MgIr (Pm$\bar{3}$m, No. 221); r²SCAN; spectral reflectance R(λ) at 450 nm 51 %; spectral reflectance R(λ) at 550 nm 49 %; spectral reflectance R(λ) at 633 nm 76 %; spectral reflectance R(λ) at 650 nm 80 %
Sr$_{10}$Al$_{4}$Si$_{6}$O (Immm, No. 71); r²SCAN; ε$_{1}$ at 633 nm 10; imaginary part of the dielectric function at 633 nm 13
LiCa2Fe2N3 (C2/c); r²SCAN; distance between the nearest iron and nitrogen atoms 1.85 Å; distance between the nearest lithium and nitrogen atoms 1.97 Å; distance between the nearest calcium and nitrogen atoms 2.41 Å
Fr$_{3}$K(TeO$_{3}$)$_{2}$ (P$\bar{3}$m1, No. 164); r2SCAN + spin-orbit coupling; SOC-induced valence-band spin splitting 0.00 meV; spin-splitting coefficient α$_{VB}$ 0.00 eV Å; spin splitting of the conduction band 0.00 meV; linear spin-splitting coefficient of the conduction band 0.00 eV Å
Sc$_{2}$Pt$_{3}$Sn (P$\bar{3}$m1, No. 164); r²SCAN; position of the reflectivity dip 450 nm; reflectance at the dip minimum 33 %
Li$_{4}$BiNiO$_{6}$ (C2, No. 5); r2SCAN+U; n(Bi 6s) per atom summed over filled states 1.0; occupied Bi 6s band center relative to the valence band maximum -9.25 eV; n(Bi 6p) per atom summed over filled states 1.1; occupied Bi 6p band center relative to the valence band maximum -4.70 eV; n(Ni 3d) per atom summed over filled states 8.1; occupied Ni 3d band center relative to the valence band maximum -3.46 eV
orthorhombic CsAcHgSe₃ (Cmcm); r2SCAN+rVV10; occupied Ac 5f band center relative to the valence band maximum -2.14 eV; n(Se 4p) per atom summed over filled states 4.8; occupied Se 4p band center relative to the valence band maximum -1.21 eV
Sm$_{2}$As$_{4}$O$_{9}$ (P$\bar{1}$, No. 2); r²SCAN; average Sm Bader charge 2.29 e; average As Bader charge 1.76 e; average O Bader charge -1.29 e
C$_{4}$H$_{2}$N$_{5}$O$_{6}$Rb (Pc, No. 7); r2SCAN+rVV10 shifted to the HSE06 gap; zero-frequency electronic refractive index 1.77; optical permittivity ε$_{opt}$ 3.12; RI at 589 nm 1.83; long-wavelength Δn 0.260; birefringence Δn at 589 nm 0.274; Abbe number (ν$_{d}$) 16
NdPt4Ge12 (Im-3); r²SCAN; volume-normalised absorption cross-section of a small spherical particle in water over 400–700 nm 12 μm²/μm³; volume-normalised absorption cross-section of a small spherical particle in water over 700–1350 nm 6.1 μm²/μm³
La$_{2}$PuO$_{6}$ (Immm, No. 71); r2SCAN shifted to the HSE06 gap; RI at 589 nm (along a) 2.68; n$_{b}$(589 nm) 2.65; refractive index along the c axis at 589 nm 2.79
marcasite-type RuSb2 (Pnnm); r²SCAN; electron band mass 0.74 m_e